DFT results

[rev-vdW-DF2] Co(CH3N(CH3)CH2CHN(CH3)CH3)Cl2 adsorbed on Co(0001) (remark: this method missed its lab check; some starts fell apart, so it may be short-lived): formation energy (against Co(s), CH4(g), NH3(g), HCl(g) and H2(g)) = 3.44 eV
[rev-vdW-DF2] SiH2CH3 adsorbed on Ni/Si-terminated NiSi(111) precovered with 1.9 dmap per nm², 1.54 nm² cell, dmap: 1-dimethylamino-2-propoxide (remark: this method missed its lab check on clean surfaces; the layer has a lower arrangement that the search missed): formation energy (against CH4(g), SiH4(g) and H2(g)) = -0.64 eV
[optB88-vdW//rev-vdW-DF2] CH3CHC adsorbate on Al/Cu-terminated η2-CuAl(001) slab (axes b < c < a) (remark: the same calculation in rev-vdW-DF2 missed its lab check): formation energy (against CH4(g) and H2(g)) = 3.05 eV
[rev-vdW-DF2] Ru(Me-amd)(CO)2 adsorbed on Al/Ru-terminated RuAl(110), Me-amd: N,N'-dimethylacetamidinate (remark: this method missed its lab check): formation energy (against Ru(s), CH4(g), NH3(g), H2O(g) and H2(g)) = 5.39 eV
[r2SCAN+rVV10//rev-vdW-DF2] adsorbed SiH3SiH2 on the Ni-terminated δ-phase Ni2Si(100) slab (lattice parameters b < a < c) with a preadsorbed CH2CHCH2 coverage of 2.9 nm⁻², supercell area of 1.05 nm² (remark: the same calculation in rev-vdW-DF2 missed its lab check on clean surfaces; the layer rearranges into a higher form than its reference, and a lower one may exist; an adsorbate has partly split): formation energy (against SiH4(g) and H2(g)) = -1.96 eV
[rev-vdW-DF2] CH2 on F-precovered Mo(110) (10.7 F/nm²), supercell area of 1.12 nm² (remark: this method missed its lab check on clean surfaces; the layer rearranges into a higher form than its reference, and a lower one may exist; the layer has a lower arrangement that the search missed): formation energy (against CH4(g) and H2(g)) = 0.41 eV, change in adsorption energy from the clean surface (positive if weaker) = 0.16 eV
[HISS] an O vacancy near the interface of SiO2 on the polar faces of 4H-SiC (model 3), 1.1 Å into the amorphous SiO2 from interface 1, the Si face, (0001), of 4H-SiC against SiO2, at a site bonded to 2 Si, Fermi level at the VBM of 4H-SiC, against O2 molecules (remark: one site in one model; not checked against measurements): formation energy (charge +2) = 4.47 eV, formation energy (charge +1) = 5.52 eV, formation energy (charge 0) = 6.51 eV, formation energy (charge -1) = 10.47 eV
[RPBE//rev-vdW-DF2] C2H5 on F-precovered Ir(111) (11.6 F/nm²), supercell area of 1.03 nm² (remark: the same calculation in rev-vdW-DF2 missed its lab check on clean surfaces): formation energy (against CH4(g) and H2(g)) = 1.42 eV, change in adsorption energy from the clean surface (positive if weaker) = -0.15 eV